Calculated properties

Calculations on the reaction Ni(CO)$_4$(g) + 2/3 Si$_3$H$_8$(g) → NiSi$_2$(s) + 4 CO(g) + 8/3 H$_2$(g) with optB88-vdW//rev-vdW-DF2 (remark: this method missed its lab check, putting depositions too far uphill) yield an electronic reaction energy of 1.51 eV, a reaction free energy with each gas at 1 bar (200 °C) of -1.61 eV, a reaction free energy with each gas at 1 bar (300 °C) of -2.20 eV and a reaction free energy with each gas at 1 bar (400 °C) of -2.79 eV. With r2SCAN, we obtain for interstitial tungsten (W$_\text{i}$) in Si-I (net spin 1 μB at charge +1 and 0 μB at charge 0) (remark: the carrier changes its orbital on the way; from an extrapolated curve; such barriers missed their lab check, and real ones can be far lower) a classical capture barrier from the configuration-coordinate curves (hole capture at charge 0) of 0.01 eV. Calculations on one impact of a neutral 15 eV He atom on pristine tungsten (100) surface (incident along the normal, on a line that passes 0.46 Å from W at the top and 1.80 Å from W 1.5 Å below the top, slab at 0 K, at the moment of the greatest force on the projectile) with RPBE on r²SCAN geometries (remark: not checked against measurements; one trajectory, not a mean) yield a potential energy (relative to the slab at rest and the projectile far away) of 13.15 eV. With vdW-DF2, we obtain for BF$_3$ adsorbed on θ-TaN(0001) terminated by a complete layer of NH at the sites of the next N (coverage 1.12 per nm², intact) (remark: an idealized termination; a bond of the surface opens) a shortest bond from adsorbate B to surface N of 1.56 Å. With RPBE on rescaled r²SCAN geometries, we obtain for a free-standing (110) slab, 1.06 nm thick, of IrAl intermetallic [Pm$\bar{3}$m] (5 atomic layers, with 7.9 O atoms/nm² adsorbed in an ordered layer on the top face) a density of states at the Fermi level (per atom of the conductor) of 0.295 states/(eV atom). With r2SCAN, we obtain for a free-standing [0001] nanowire (d = 0.64 nm) of Ru [P6$_3$/mmc] (10 atoms per repeat, 300 K, current along the wire) (remark: not checked against measurements; magnetic here, unlike the bulk, perhaps spuriously) a ballistic conductance of 2.38 G₀, a ballistic conductance per cross-sectional area of 0.580 ×10¹⁵ S/m², a ratio to the bulk's ballistic conductance per area of 0.345, a ratio to the bulk's conductivity (at the same constant relaxation time) of 0.126 and a share of the ballistic conductance in the majority spin channel of 43 %. With ωB97M-V/SMD//B3LYP-D4 with 12 explicit outer waters, we obtain for [V(OH)$_3$(H$_2$O)$_3$] in water (octahedral, triplet) a mean total intrinsic atomic orbital charge on the outer waters of -0.07 e. Calculations on Si2Cl6 adsorbed on dried amorphous SiO2, with strained, exposed Si and 1.4 free OH per nm² (coverage 0.69 per nm², reacted: split into Si2Cl5 (on O) and Cl (on Si), 1 Si-Cl bond opened) with RPBE-D3//r²SCAN+rVV10 (remark: the same calculation in r2SCAN+rVV10 missed its lab check; one small patch, and a learned potential made the glass; the surface is metastable, as it has a lower form; other products may be lower) yield a reactive adsorption energy from the gas (negative if exothermic) of -2.87 eV. With ωB97M-V//ωB97X-D3(BJ), we obtain for the gas-phase ion-pair formation e⁻ + FeCpCl → FeCp⁺ + Cl⁻ + e⁻ (remark: not checked against measurements) a thermochemical threshold energy at 0 K of 7.82 eV. With RPBE ΔSCF on r²SCAN+rVV10 geometries, we obtain for a C atom (bonded to H and 2 C; one of 4 alike) of intact adsorbed benzotriazole on Mo(110), with half a layer of O in threefold hollows (2×1) (coverage 0.89 per nm²) (remark: not checked against measurements) a core-level C 1s binding-energy shift (relative to C bonded to H and 2 C in gaseous benzotriazole, 1.38 and 1.40 Å from its heavy neighbours, after adding the adsorbate-free surface's work function) of -1.34 eV. Calculations on O vacancy decorated with 2 H atoms near the amorphous Al$_2$O$_3$/amorphous In$_3$GaZn$_2$O$_8$ interface (5.2 Å into the amorphous Al2O3 from interface 1) with r2SCAN (remark: one site in one model; a nearby site is lower; a lower state of another sort isn't counted; a lower structure may be missing; the passivant doesn't stay bonded at the defect; not checked against measurements) yield a binding energy (positive if bound) relative to 2 free H atoms (Fermi level at the VBM of amorphous In3GaZn2O8) of 7.01 eV and a binding energy (positive if bound) relative to 2 free H atoms (Fermi level at mid-gap of amorphous In3GaZn2O8) of 5.83 eV. Calculations on gas-phase PF$_3$ elimination from Au(PF$_3$)⁺ leaving bare Au⁺ with ωB97M-V//ωB97X-D3(BJ) (remark: not checked against measurements; unsure, as CCSD(T) disagrees) yield a dissociation energy at 0 K of 2.41 eV.